Calculated properties

HSE06 predicts that Sn3SrTe4 [R-3m, #166] has a calculated electronic band gap of 0.77 eV.